[DFT (r2SCAN)] tetragonal Cl1 O4 Pa1 Pb2 (P4/mmm): mean atomic volume = 17.2 A^3/atom
[DFT (r2SCAN)] BaPbSc2O5 (P4mm): net magnetization = 0.00 μB/atom
[Boltzmann equation in PET-MAD, on a structure that the potential relaxed and DFT didn't] monoclinic Cu2 K2 S4 Th1 (C2/m), temperature: 300: direction-averaged lattice thermal conductivity at room temperature from the phonon BTE with a machine-learning interatomic potential = 1.53 W/(m·K), κL along the highest-κL direction (BTE, MLIP, 300 K) = 2.24 W/(m·K), lowest directional lattice thermal conductivity at room temperature from the Boltzmann transport equation with a machine-learning interatomic potential = 0.89 W/(m·K), MLIP-based Boltzmann-transport lattice thermal conductivity anisotropy (highest/lowest direction) at room temperature = 2.51, κL,avg (300 K, isotopically pure, BTE, MLIP) = 1.53 W/(m·K), mode-averaged relative phonon linewidth ⟨Γ/ω⟩ (MLFF + BTE, 300 K) = 6.0 %
[DFT (r2SCAN)] orthorhombic B1 Cs1 F2 O1 (Cmc21): ΔHf = -2.95 eV/atom
[DFT (r2SCAN)] cubic Ba1 Ir4 Y1 (F-43m): computed Eg = 0.00 eV
[r2SCAN+rVV10, from the Fermi surface] tetragonal H5 La2 (P4/nmm): average unscreened plasma frequency = 2.59 eV
[DFT (PBEsol)] orthorhombic Ac1 Au1 (Cmcm): logarithmically averaged phonon energy ħω_log = 7.1 meV, product λ⟨ω²⟩ of EPC constant and mean square phonon frequency = 23 meV²
[r2SCAN+rVV10] monoclinic Cl2 Co1 Se2 (P2/m): total solar absorptance of a smooth, flat surface = 61 %, −ε1/ε2 at 1064 nm = 0.00, reflectivity at 1064 nm = 54 %, light transmittance τv of a layer of thickness 10 nm under daylight illumination = 53 %, difference in %R between polarizations (λ = 1064 nm) = 52 points
[DFT (r2SCAN)] tetragonal Cd2 Ge2 Sr1 (I4/mmm): spectral width of the hyperbolic region = 0.00 eV, chroma C* = 1, L* colour parameter = 77, a* (CIE 1976 L*a*b*) = -1, CIE 1976 colour parameter b* = -1, smallest principal value of ħω_p = 3.66 eV
[DFT (r2SCAN)] tetragonal In1 Li1 Mg1 (I4mm): D_calc = 3.94 g/cm³, formation energy ΔEcp relative to the most competing phases = 35 meV/atom, cohesive energy (E_coh) = 2.13 eV/atom, total DOS at the Fermi energy = 0.26 per eV per atom
[r2SCAN+rVV10 with independent particles and HSE06's gap] Na3TlF6 (R3), gap: HSE06, wavelength: 589, thickness: 500: high-frequency dielectric constant ε∞ in the independent-particle approximation = 2.11
[DFT (r2SCAN)] monoclinic Al3 Mg1 N6 Sc1 Si1 (P21): hydrostatic piezoelectric coefficient dh = 2.7 pC/N, lowest principal piezoelectric d coefficient (E ∥ polar axis) = -4.8 pC/N, largest shear piezoelectric strain constant = 12.9 pC/N, k²_max (thickness-shear mode) = 14.1 %